According to r2SCAN, the (10-10) surface of LaNi2In (P63/mmc) (11.5 Å film) has an average nearest-neighbor distance of 2.576 angstrom, a slab thickness between the outermost nuclei of 9.433 angstrom and a shortest interatomic distance of 2.399 angstrom.

At the HSE06 level, Hf2Zr5MoC4N4 (Fmm2) (close pair) (remark: doubtful: it includes the strain energy of another functional's geometry) shows an E(pair) − E(isolated defects) of 0.442 eV.

According to r2SCAN+D3(BJ), orthorhombic TaLu2LaO7 (Cmcm) has a calculated maximum gap around the Fermi energy of 3.985 eV and a calculated gap between the highest occupied and lowest unoccupied levels of 3.985 eV.

According to r2SCAN, trigonal Co2Fe (P-3m1) has an electronic density of states near the Fermi level (within about 0.4 eV) of 0.747 states/eV per atom, a spin polarisation of the electronic states near the Fermi level of -63.53 % and a maximum local spin moment of 3.011 μ_B.

At the TM level, the Vac_C× defect in tetragonal AgIrBa2C (P4/mmm) (cell size N_atoms = 30) shows an electronic density of states near the Fermi level (within about 0.4 eV) of 0.562 states/eV per atom.

According to PBEsol+D3(BJ), the Al_Hg defect (next to 4 Te) in triclinic Zn5Hg2Se2Te5 (P1) (sublattice concentration 1/4) (remark: doubtful: it includes the strain energy of another functional's geometry) has a ΔE_sub of 0.34 eV.

At the r2SCAN level, the (110) facet of tetragonal Ti3Hf2CN4 (I4mm) (t_film = 8.7 Å) shows a calculated bandgap of 0.00 eV.

According to r2SCAN, the (100) surface of CaAlSiN3 (P21) (14.7 Å film) has an EA of 0.94 eV.

According to PBEsol, the (110) facet of tetragonal Rh3Nb2Mg (P4/mmm) (t_film = 8.2 Å) has an E_vac − EF of 4.47 eV.

At the r2SCAN-L level, Ba3SrSn2O8 (Amm2) (remark: doubtful) shows a directional harmonic mean hole mass ⟨1/mh*⟩⁻¹ of 1.529 m0.

According to DSH, the Ge_B defect (site 2 of 2) in monoclinic LuCa4B3O10 (Cm) (sublattice concentration 1/6) (remark: doubtful) has a calculated maximum gap around the Fermi energy of 3.599 eV.

According to LDA, the Bi_Hf defect (site 2 of 2) in tetragonal Hf3Ba4S10 (I4/mmm) (sublattice concentration 1/6) (remark: doubtful: it includes the strain energy of another functional's geometry) has a ΔE_sub of 5.86 eV.

At the HSE06 level, triclinic Ga2In6PNAs6 (P1) (remark: doubtful: the gap is so narrow that the bands may be crossed or inverted) shows a calculated bandgap of 0.02 eV.

At the r2SCAN level, the Sn_In defect (site 1 of 2) in trigonal Al4In2P5As (P3m1) (25% Sn doping) (remark: doubtful) shows a M_tot per cell of 0.444 μ_B and a maximum local spin moment of 0.110 μ_B.

At the r2SCAN+rVV10 level, triclinic VTiO4 (P-1) shows a maximum local spin moment of 0.766 μ_B.

According to PBEsol+D3, the (100) facet of orthorhombic Ga2InAs2Sb (Imm2) (t_film = 6.3 Å) (remark: doubtful: it includes the strain energy of another functional's geometry) has a surface energy per unit area of 0.76 J/m^2.